compound; symmetry; case; method; remark; result
SrMg3(P2O7)2; P2_1/c, #14; -; r2SCAN; -; "vibrational free energy at 50 K 94 meV atom⁻¹; vibrational free energy at 100 K 93 meV atom⁻¹; vibrational free energy at 200 K 86 meV atom⁻¹; vibrational free energy at 298 K 74 meV atom⁻¹; vibrational free energy at 600 K 5 meV atom⁻¹; vibrational free energy at 1000 K -138 meV atom⁻¹"
C10H24BrN2NaO5; C2, #5; -; r2SCAN; signs depend on the cell's orientation; "SHG coefficient d16 -0.37 pm/V; SHG coefficient d23 0.25 pm/V; SHG coefficient d22 0.10 pm/V; SHG coefficient d14 -0.05 pm/V"
AgAlSeS; Cc; holes; HSE06 + SOC; -; "maximum power factor per unit relaxation time (PF/τ) at 300 K 24 ×10¹⁰ W/(m K² s); maximum power factor per unit relaxation time (PF/τ) at 600 K 36 ×10¹⁰ W/(m K² s); maximum power factor per unit relaxation time (PF/τ) at 900 K 38 ×10¹⁰ W/(m K² s)"
sulvanite-type Cu3TaS4; -; S 2p3/2 photoelectron line; HSE06; -; EB referred to the valence-band maximum (VBM) 160.93 eV